Calculated properties

[HSE06] wurtzite AlN, (Mg_{Al} + Ti_{Al}) complex, charge +1, spin 1/2, about Cs symmetry, nucleus: N with 4 Al at 1.89 to 1.90 Å, 2.9 Å from the atom with the most spin, mean of 2 alike: ¹⁴N isotropic hyperfine coupling constant = 2.56 MHz, axial part b of the ¹⁴N hyperfine interaction (A∥ = a_iso + 2b) = 3.25 MHz, quadrupolar coupling constant CQ for nitrogen-14 = 0.39 MHz, quadrupole asymmetry parameter = 0.17, Voronoi spin population of the atom = 0.057 electrons, s-projected spin magnetization within the atom's PAW sphere = 0.002 electrons
[HSE06 on r²SCAN geometries] non-crystalline In–Ga–Zn oxide with [In]:[Ga]:[Zn] = 3:2:1, O atom (bonded to 3 In and 1 Ga; 3.27 Å from the defect) at an O vacancy holding one H (charge -1; as H on metal; the missing O was bonded to 1 In, 2 Ga and 1 Zn; nearest metals Ga at 1.8 Å, In at 1.9 Å, Ga at 2.3 Å, Zn at 2.3 Å and Ga at 3.5 Å) (remark: such values missed their lab check; a learned potential made the glass; metals trap two of the electrons, and in HSE06 such forms are almost never as stable as charge +1): ¹⁷O quadrupolar coupling constant C_Q = 2.82 MHz
[r2SCAN] non-crystalline In–Ga–Zn oxide with [In]:[Ga]:[Zn] = 2:3:1, O vacancy holding one H (charge +1) (remark: not checked against measurements; a learned potential made the glass; without the cell's charged background, about 0.2 eV higher per unit of positive charge; with the core hole its sign may differ; some sites include a lasting rearrangement of the glass): O 1s core-level shift ΔEB in the initial-state approximation, averaged over all O within 4 Å of the defect and referenced to those atoms without the defect (mean value for 24 sites) = 0.09 eV, initial-state chemical shift of the O 1s binding energy (average for neighbouring O atoms up to 4 Å from the defect, relative to their own defect-free values, lower end of the range over 24 sites) = -0.11 eV, initial-state O 1s core-electron binding energy shift (ΔCEBE) from the same atoms in the defect-free host, averaged over O within 4 Å of the defect, maximum of 24 sites sampled = 0.39 eV
[transition-state theory on RPBE//r²SCAN+rVV10] (111) surface of germanium with one H atop every top-layer Ge atom, etch step Br2(g) → Br (on a further Ge and a further Ge) + Br (on a further H), with the surface's Ge-Ge and Ge-H parted, which frees HBr (the first reaction of Br2 near the Ge-Ge back bond of (*Ge)GeBr3; once the site has reacted with 2 HBr), 1.25 nm² cell (remark: r2SCAN+rVV10 missed its lab check on barriers; a lower path may exist; another bond may react more easily; the saddle may be that of another motion): log10 of the gas-surface reaction rate per open site in s⁻¹ at 1 Torr and 25 °C, gas phase as the initial state = -20.6, log10 of the gas-surface reaction rate per open site in s⁻¹ at 1 Torr and 250 °C, gas phase as the initial state = -11.1, log10 of the gas-surface reaction rate per open site in s⁻¹ at 1 Torr and 600 °C, gas phase as the initial state = -6.0
[PBEsol on r²SCAN+rVV10 geometries] nitrogen substituted for oxygen at the head-to-tail 90° (101) domain boundary in tetragonal PbTiO3, charge -1, defect at (0.5, 0, 0.5) of the non-polar parent's cell, one defect per 89 Å² of wall (remark: not checked against measurements; the periodic cell distorts the wall's potential step; uncorrected for its images' field, which can attract the wall; a lower bound): overall activation energy for the domain wall to cross the defect, easier direction = 0.095 eV, maximum cumulative energy rise as the domain wall passes the defect, harder direction = 0.130 eV
[LAK ΔSCF on r²SCAN geometries] monoclinic HfO2(010) sandwiched between TiN(001) electrodes with an excess of 3.7 O atoms/nm², O atom (bonded to 1 Si at 1.69 Å and 3 Hf at 2.28 to 2.50 Å; bonded to the added Si; 4.2 Å into the monoclinic HfO2(010) from the electrode's outer plane) at Si on Hf's site (3.6 Å into the monoclinic HfO2(010) from the electrode's outer plane) in a stack (remark: atoms' shifts narrowly missed their lab check; one small model of the interface; includes a wider rearrangement of the stack; the oxide's binding energies are probably too high): Fermi-level-referenced O 1s binding energy (calibrated with one measured line) = 531.83 eV
[r²SCAN with HSE06 band edges] ZrSiO4 in I41/amd, Be_{Si} center, in the growth that favours it most, with chemical potentials relative to the elements of -4.85 eV for Be and -7.11 eV for Si (remark: not checked against measurements): formation energy at the VBM for charge state +1 = 3.24 eV, formation energy at the VBM for charge state 0 = 4.15 eV, formation energy at the VBM for charge state -2 = 6.98 eV, defect formation energy at mid-gap = 0.53 eV
[LAK on r²SCAN geometries] a-In-Zn-O (cation ratio In:Zn = 2:1), O atom (bonded to 2 In and 2 Zn; 3.09 Å from the defect) at interstitial H (charge -1; as H on metal; nearest metals In at 2.0 Å, In at 2.1 Å, In at 2.8 Å, In at 3.0 Å and Zn at 3.0 Å) (remark: such values missed their lab check; a learned potential made the glass; usually not the lowest form at this charge; includes a lasting rearrangement of the glass): ¹⁷O quadrupolar coupling constant C_Q = 2.08 MHz
[PBE0-D3(BJ) on r²SCAN+rVV10 geometries] amorphous InGaZnO4, reaction In-O + HCl → In-Cl + H-O of one molecule with one In-O bond, at one 2.15 Å bond picked as typical, with the attacked In bonded to 5 O, and the leaving O to 1 Ga, 1 Zn and 2 In at angles of 105°, 106° and 120° to the bond (remark: a learned potential made the glass): calculated Eg (Γ point, unreacted cell without the molecule) = 3.24 eV
[LDA on r²SCAN+rVV10 geometries] Mg-for-Hf substitution at the (010)-plane 180° ferroelectric domain wall in o-phase (Pca2_1) HfO2, with the tetragonal pattern kept and the polar layers in register, charge -2, defect at (0, 0, 0) of the non-polar parent's cell, one defect per 53 Å² of wall (remark: not checked against measurements; uncorrected for its images' field, which can attract the wall): Eb to the domain wall (positive if attractive) = 0.062 eV, magnitude of the defect energy difference between the two domains = 0.002 eV
[RPBE] perfect crystal of L12 Al3Sc, pulled normal to (210) at 0 K with the lateral lattice held and no shear, in its smallest cell, which allows no slip, tension positive: normal traction at 18% strain = 13.0 GPa, normal traction at 21% strain = 13.6 GPa, normal traction at 24% strain = 14.1 GPa, normal traction at 27% strain = 14.3 GPa, normal traction at 30% strain = 14.5 GPa, normal traction at 33% strain = 14.5 GPa
[RPBE//rev-vdW-DF2] CH2CHCH2/IrAl(110) adsorption system (Al/Ir-terminated, 5.9 Al(CH3)/nm² preadsorbed), 1.02 nm² cell (remark: the same calculation in rev-vdW-DF2 missed its lab check on clean surfaces; it binds differently on the clean surface): adsorption energy relative to that on the clean surface (positive = destabilized) = 1.62 eV
[optB88-vdW//rev-vdW-DF2] reaction N2* → 2 N* on Si-terminated NbSi2(10-12) precovered with 5.9 N per nm², 1.53 nm² cell (remark: not checked against measurements; the surface itself rearranges; the layer rearranges into a lower form than its reference): reaction energy E_rxn, non-interacting separate adsorbates = -1.32 eV
[RPBE at r²SCAN's lattice] 4H-SiC in P63mc, As on Si's site next to O on C's site, 4H polytype, charge +1, Cs symmetry, atom: the defect's O, with 3 Si as neighbours: ωE (stiffest axis, all other atoms clamped) = 534 cm⁻¹
[LAK on r²SCAN geometries] a-In-Ga-O (cation ratio In:Ga = 1:5), Ga atom (bonded to 5 O; 3.41 Å from the defect) at an O vacancy with one H 3.2 Å away (charge -1; as H on metal; the missing O was bonded to 3 Ga; the metals nearest to the vacant site are Ga at 1.6 Å, In at 1.8 Å, Ga at 2.1 Å, Ga at 3.1 Å and Ga at 3.4 Å) (remark: such values missed their lab check; a learned potential made the glass; metals trap two of the electrons, and in HSE06 such forms are almost never as stable as charge +1): ⁷¹Ga quadrupolar coupling constant C_Q = 12.5 MHz
[HSE06] ordered Hf0.5Zr0.5O2 in Pc, (Si_{Hf} + W_{Hf}) complex, polar orthorhombic phase, Hf and Zr in alternate (001) planes, charge 0, spin 1, about C1 symmetry, nucleus: Zr with 7 O at 2.06 to 2.26 Å, 3.35 Å from the atom with the most spin (remark: hardly checked against measurements for such a metal; the isotropic part is numerically unsure by about 3 MHz; the isotropic part lacks core polarization): A(⁹¹Zr) principal value (smallest in magnitude) = -7.92 MHz, A(⁹¹Zr) principal value (middle in magnitude) = -8.78 MHz, largest-magnitude principal value of the ⁹¹Zr hyperfine tensor = -9.23 MHz
[harmonic transition-state theory on optB88-vdW//rev-vdW-DF2] reaction Rh(acac)(cod)* → Rh(CH3C(O)CHC(CH2)O)(cod)* + H* on Rh(100), acac: acetylacetonate, cod: 1,5-cyclooctadiene (remark: the same calculation in rev-vdW-DF2 missed its lab check on barriers): log10 of the forward rate coefficient in s⁻¹ at 200 °C = 7.2, log10 of the forward rate coefficient in s⁻¹ at 300 °C = 8.1, log10 of the forward rate coefficient in s⁻¹ at 400 °C = 8.7, log10 of the reactive sticking coefficient at 300 °C = 0.0
[HSE06-D3(BJ)//r²SCAN+rVV10] α-cristobalite SiO2(101) at a hydroxyl coverage of 4.9 nm⁻² (one OH per silanol Si), reaction Zn-O-H* + InMe3 → Zn-O-InMe2* + CH4 (next cycle's ligand exchange; following O-H* + ZnMe2 → O-ZnMe* + CH4 and then O-ZnMe* + H2O → O-Zn(OH)* + CH4; the grafted Zn is bonded to one O and one OH of the surface), 1.63 nm² cell: calculated pre-reaction bandgap of the thin slab with surface states included = 6.74 eV, vacuum-aligned highest occupied eigenvalue of the initial slab = -8.38 eV, slab ε_LUMO referenced to the vacuum level (before reaction) = -1.64 eV, calculated band gap Eg of the thin slab with surface states at the transition-state geometry = 4.72 eV
[r2SCAN] additional O atom in a-Ti37Al27C36, mean over cells (remark: not checked against measurements; the glass itself settled at a site, which makes this unsure; a site's energy may be too low, if the glass itself settled; a cell of the glass isn't fully settled; the settled glass's own saddles weren't calculated, which makes the barrier unsure; a most stable site has a host atom moved to another place, and a lower one may have been missed; a learned potential made the glass): zero-point correction to the activation energy of diffusion = -0.02 eV
[TASK] O vacancy with added H near the amorphous La2O3/amorphous SiO2 interface, 0.3 Å into the amorphous SiO2 from interface 1 (remark: one site in one model; includes a wider rearrangement of the stack; its depth differs with its charge; the same calculation in HSE06 missed its lab check): (+1/-1) charge transition level above the VBM of amorphous La2O3 = 3.90 eV
[HSE06 on r²SCAN geometries] a-Ga-Zn-O (cation ratio Ga:Zn = 1:1), O atom (bonded to 1 Ga and 2 Zn at 1.81 to 1.99 Å), defect-free, quenched sample 6 (remark: such values missed their lab check; a learned potential made the glass): ¹⁷O quadrupolar coupling constant C_Q = 5.29 MHz
[ωB97M-V/SMD//B3LYP-D4] the aqueous cleavage of the Ge-O bond of GeF3-OSi(OH)3 (a cluster model of a silicate of Ge) by HF2⁻, 3 further explicit waters, etchant at 1 mol/L, associative path (remark: this method missed its lab check; no saddle was found, so a constrained structure stands in for it): G_rel of the Ge–F bond-forming, H-transfer transition state TS1 (25 °C, zero at separated reactants) = 7.3 kJ mol⁻¹
[ωB97M-V/C-PCM//B3LYP-D4] the aqueous cleavage of the Si-O bond of Si(CH2CH2CF3)(CH3)2-OSiH3 (a cluster model of a silylated oxide or low-k film) by OH⁻, 3 further explicit waters, etchant at 1 mol/L, associative path (remark: this method missed its lab check): Gibbs energy change ΔG for forming the prereaction complex from the separated reactants at 25 °C = 42.2 kJ mol⁻¹, ΔG_TS1 relative to the sum of the isolated reactants (Si–O bond making, T = 25 °C) = 68.3 kJ mol⁻¹, free energy of the adduct intermediate relative to the isolated reactants at 25 °C = 57.3 kJ mol⁻¹, Gibbs free energy change ΔG on going from the separated reactants to the second TS (Si–O scission) at 25 °C = 65.3 kJ mol⁻¹, ΔG of the product complex vs. separated reactants (25 °C) = 3.8 kJ mol⁻¹
[HSE06-D3(BJ)//r²SCAN+rVV10] (001) facet of SnF4, reaction Sn(OCH3)2* + F* + CH3OH(g) → Sn(OCH3)3* + HF(g) at a top Sn atom (originally bonded to 6 F), 1.65 nm² cell (remark: not checked against measurements): reaction energy of ligand uptake = 0.23 eV